Compound & Space group & System & Theory & Remark & Energy relative to the P3m1 order with 33% unlike pairs [meV/atom] \\
\hline
LiGeBiSe3 & No. 6 & - & PET-MAD-S 1.6 (machine-learned potential) & - & 20.86 \\
Zr3S2Se2Te2 & No. 164 & P-3m1 order with 0% unlike pairs & PET-OMAD-S (machine-learned potential) & doubtful: it includes the strain energy of another functional's geometry & -4.539 \\